Calculated properties

With DFT-r2SCAN, we obtain for a pair made of hafnium substituting for lanthanum and germanium substituting for lanthanum in hexagonal La2O3 (charge +2, atom: Hf with 6 O at 2.09 to 2.17 Å, part of the defect) a Bader charge of Hf (ground state) of 2.61 e.
With r2SCAN on r2SCAN+rVV10 geometries, we obtain for a surface Hf atom (bonded to 6 O, and to C of the adsorbate; 1.1 Å below the adsorbate-free surface's top heavy atom) beside intact adsorbed CO on hydroxylated monoclinic HfO2(001), with 7.6 bridging OH per nm² (coverage 0.95 per nm²) a Bader charge of Hf (ground state) of 2.62 e and a Bader charge of Hf (with the core hole, counting its charge) of 2.76 e.
With DFT-r2SCAN, we obtain for Hf substituted at the Ta position in non-crystalline Ta39Al14N47 (site-averaged) (remark: a learned potential made the glass) a Bader charge of Hf of 1.85 e, a Bader volume of Hf of 12.7 Å³, a magnetic moment of Hf of 0 μB and a distance from Hf to its nearest atom of 2.15 Å.